First-principles data

HSE06 on r2SCAN geometries run on a-InGaZnO₄ (cooling rate 270 K/ps), In atom (bonded to 4 O; to 5 O without the defect; 2.22 Å from the defect) at an O vacancy holding one H (charge +1; as H on metal; the missing O was bonded to 1 In, 1 Ga and 2 Zn; nearest metals Ga at 1.9 Å, In at 2.2 Å, Zn at 2.3 Å, Zn at 2.5 Å and Zn at 3.6 Å) (remark: such values missed their lab check, which had only other elements; a learned potential made the glass; includes a lasting rearrangement of the glass) finished: ¹¹⁵In nuclear quadrupole coupling constant (C_Q) = -332 MHz
r2SCAN with semicore states run on indium zinc oxide (amorphous, 5 In per 1 Zn), In atom (bonded to 5 O at 2.04 to 2.56 Å), melt-quench model no. 1, without defects (remark: such values missed their lab check, which had only other elements; a learned potential made the glass) finished: ¹¹⁵In nuclear quadrupole coupling constant (C_Q) = 368 MHz
HSE06 on r2SCAN geometries run on amorphous In-Ga-Zn oxide (In:Ga:Zn = 2:2:1), In atom (bonded to 5 O at 2.02 to 2.27 Å) (the higher in coupling of 2 such), defect-free, quenched sample 4 (remark: such values missed their lab check, which had only other elements; a learned potential made the glass) finished: ¹¹⁵In nuclear quadrupole coupling constant (C_Q) = 302 MHz
r2SCAN run on glassy In₂O₃, In atom (bonded to 5 O at 2.05 to 2.22 Å), melt-quench model no. 1, without defects (remark: such values missed their lab check, which had only other elements; a learned potential made the glass) finished: ¹¹⁵In nuclear quadrupole coupling constant (C_Q) = 160 MHz, asymmetry parameter η of the electric field gradient tensor = 0.40